Calculated properties

PbBiO5P in #2, T = 300 K | r2SCAN | lattice thermal conductivity (a) 1.2 W/(m K) | lattice thermal conductivity (b) 1.2 W/(m K) | lattice thermal conductivity (c) 1.5 W/(m K)
RhSrTeO6 in #149 | r2SCAN | mean phonon frequency (Sr) 127 cm-1 | mean phonon frequency (Rh) 266 cm-1 | mean phonon frequency (Te) 242 cm-1 | mean phonon frequency (O) 454 cm-1
WLa2O6 in #31 | r2SCAN | rms displacement along one axis at 0 K (La) 0.034 Å | rms displacement along one axis at 0 K (W) 0.028 Å | rms displacement along one axis at 0 K (O) 0.060 Å
hexagonal NiSrO3 in #194 | r2SCAN+U+SOC | undoped Seebeck coefficient with scattering by density of states (900 K) 603 μV/K
3C-Ag | r2SCAN | vibrational free energy (50 K) 19 meV/atom | vibrational free energy (100 K) 12 meV/atom | vibrational free energy (200 K) -15 meV/atom | vibrational free energy (298 K) -55 meV/atom | vibrational free energy (600 K) -220 meV/atom | vibrational free energy (1000 K) -500 meV/atom
Mg5TeSe4 in #156 | r2SCAN+rVV10 and r2SCAN | strongest infrared line 268 cm-1 | strongest infrared line's intensity 1598 km/mol | total infrared intensity 2824 km/mol | highest polar longitudinal frequency 337 cm-1
Sr3In11 in Immm | r2SCAN | percent change of axes for 1 percent of volume (a) 0.28 | percent change of axes for 1 percent of volume (b) 0.27 | percent change of axes for 1 percent of volume (c) 0.45
CsKCl2O8 in #166 | r2SCAN (remark: without LO-TO splitting) | highest zone-center phonon frequency 1143 cm⁻¹
Ag2CaTe2 in #164 | HSE06+SOC | undoped carriers of each sign (900 K) 9.9e+14 per cm³
AlGa2MnS6 in #15, T = 600 K | r2SCAN | median free path (heat carriers) 44 nm | median speed (heat carriers) 3.5 km/s | median lifetime (heat carriers) 11 ps
SnNa8Sb4 in #227 | r2SCAN+rVV10 | highest phonon frequency 204 cm-1 | highest longitudinal phonon frequency at gamma 204 cm-1 | mean phonon frequency 120 cm-1 | Debye temperature of the mean phonon frequency 229 K | widest phonon gap 0 cm-1 | zero point energy 22.2 meV/atom
Zr3SnO8 in I-42m, holes | r2SCAN+SOC | Seebeck coefficient at 300 K (doping 1e+18 per cm³) 727 μV/K | Seebeck coefficient at 300 K (doping 1e+19 per cm³) 530 μV/K | Seebeck coefficient at 300 K (doping 1e+20 per cm³) 340 μV/K | Seebeck coefficient at 300 K (doping 1e+21 per cm³) 186 μV/K
ordered Ge0.75Si0.25 in #115, Si 2p3/2 core level | HSE06 | binding energy from the valence band top 99.35 eV
Sr3BaSb2O in #107 | r2SCAN+rVV10 | rms displacement at 298 K (Ba, c) 0.110 Å | rms displacement at 298 K (Ba, perpendicular to c) 0.109 Å | rms displacement at 298 K (Sr, c) 0.108 Å | rms displacement at 298 K (Sr, perpendicular to c) 0.100 Å | rms displacement at 298 K (Sb, c) 0.096 Å | rms displacement at 298 K (Sb, perpendicular to c) 0.098 Å
Ba6Te2Se3S in #12, electrons | HSE06+SOC | Seebeck coefficient at 300 K (doping 1e+18 per cm³) -491 μV/K | Seebeck coefficient at 300 K (doping 1e+19 per cm³) -296 μV/K | Seebeck coefficient at 300 K (doping 1e+20 per cm³) -123 μV/K | Seebeck coefficient at 300 K (doping 1e+21 per cm³) -30 μV/K
VAgF6 in #12 | r2SCAN+SOC (remark: The undoped crystal's own electrons and holes change the coefficient by 10 μV/K or more up to 10¹⁹ per cm³ at 900 K, and the second set's often at heavier doping and lower temperature too. Those values hang on the gap, and on giving electrons and holes the same relaxation time. r2SCAN usually makes a gap too narrow. HSE06 gives these bands a gap of 2.10 eV) | undoped Seebeck coefficient with scattering by density of states (600 K) 800 μV/K | undoped Seebeck coefficient with scattering by density of states (900 K) 553 μV/K